Formula	Symmetry	System	Theory	Result
LaAlP2O6	R-3m, no. 166	under 15 GPa pressure	LC-ωPBE	theoretical band-gap energy 9.71 eV
SrZn4Ge3	P4/mmm, no. 123	-	r2SCAN	bulk elastic modulus 68 GPa